At the r2SCAN level, a Zn atom (bonded to 4 O; 3.95 Å from the defect) at an O vacancy holding one H (charge -1; as H on metal; the missing O was bonded to 2 In and 2 Ga; nearest metals Ga at 2.1 Å, In at 2.4 Å, Ga at 2.4 Å, In at 2.8 Å and In at 3.2 Å) in melt-quenched amorphous InGaZnO4 (quench rate 270 K/ps) (remark: such values missed their lab check; a learned potential made the glass; it may ionize in a larger cell; metals trap two of the electrons, and in HSE06 such forms are almost never as stable as charge +1; includes a lasting rearrangement of the glass) shows a QCC C_Q for Zn-67 of 7.1 MHz and an asymmetry parameter of the nuclear quadrupole interaction of 0.53.